First-principles data

Formula; Symmetry; Functional; Result
RbBCl3; Pnnm; r²SCAN+rVV10; "number of electrons in occupied 4p states per Rb atom 6.0; occupied Rb 4p band center relative to the valence band maximum -9.43 eV; number of electrons in occupied 2p states per B atom 2.2; number of electrons in occupied 3p states per Cl atom 5.4; occupied Cl 3p band center relative to the valence band maximum -2.53 eV"
yttrium palladium indium germanide Y2Pd4InGe3; P-4m2, #115; DFT-r2SCAN; "number of electrons in occupied 5p states per In atom 2.1; mean energy of the filled indium 5p states measured from the Fermi level -3.50 eV; number of electrons in occupied 4s states per Ge atom 1.4; mean energy of the filled germanium 4s states measured from the Fermi level -9.11 eV; number of electrons in occupied 4p states per Ge atom 2.9; mean energy of the filled germanium 4p states measured from the Fermi level -3.35 eV"
Ti2MnCoPt2Al2; P-4m2, #115; DFT-r2SCAN; "number of electrons in occupied 3d states per Ti atom 2.9; mean energy of the filled titanium 3d states measured from the Fermi level -2.95 eV; number of electrons in occupied 3d states per Mn atom 6.1; mean energy of the filled manganese 3d states measured from the Fermi level -1.62 eV; number of electrons in occupied 3d states per Co atom 7.8; mean energy of the filled cobalt 3d states measured from the Fermi level -2.64 eV"
Y-Ni-Sn compound YNi2Sn3; I4/mmm, #139; DFT-r2SCAN; "number of electrons in occupied 4d states per Y atom 2.1; mean energy of the filled yttrium 4d states measured from the Fermi level -2.39 eV; number of electrons in occupied 3d states per Ni atom 9.0; mean energy of the filled nickel 3d states measured from the Fermi level -1.92 eV; number of electrons in occupied 5s states per Sn atom 1.4; mean energy of the filled tin 5s states measured from the Fermi level -7.86 eV"